Computed values

## aqueous conversion of [Fe(C6H5O7)(H2O)3] (octahedral, sextet, ligand bound by 1 alcohol O and 2 carboxyl O, protonated at carboxyl O) to [Fe(C6H6O7)(OH)(H2O)2] (octahedral, sextet, ligand bound by 1 alcohol OH and 2 carboxyl O, protonated at carboxyl O and coordinated alcohol O), balanced by liquid water; ligand, in any protonation state: citrate
PBE0-D3(BJ)/SMD//B3LYP-D4 with no outer waters results
remark: not checked against measurements
standard Gibbs energy change at 25 °C: 19.0 kJ/mol

## the aqueous conversion of [Ge(C6H4O2)2(H2O)2] (octahedral, singlet, ligand bound by 4 phenolic O) to [Ge(C6H4O2)(C6H5O2)(OH)(H2O)2] (octahedral, singlet, ligand bound by 3 phenolic O, protonated at phenolic O), balanced by liquid water; ligand, in any protonation state: catecholate
ωB97M-V/SMD//B3LYP-D4 with 12 explicit outer waters and a learned potential's vibrations results
remark: not checked against measurements; unsure by about 10 kJ/mol
standard Gibbs energy change at 25 °C: 43.0 kJ/mol